Simulation summary

ZnSiN2 [P3m1], (11-20) surface, 7.7 Å film by GGA-PBE -> specific surface energy 0.97 J/m^2
ilmenite-type NiTiO$_{3}$, point defect $\mathrm{Al_{Ni}}$, 1 in 8 by LDA+U -> total magnetic moment per cell 13 μB, maximum site-projected spin moment 1.658 μB
4H-ZnS [P6$_{3}$mc], point defect $\mathrm{In_{Zn}}$ (site 1 of 2), 1 in 16 by GGA-PBEsol (remark: doubtful: the moment doesn't fit the electron count, so bands are partly filled on this k-mesh) -> total magnetic moment per cell 0.667 μB, maximum site-projected spin moment 0.114 μB
LiBeAs (001) [P4/nmm], 6.1 Å film by PBE0@PBE -> calculated min. direct gap 2.735 eV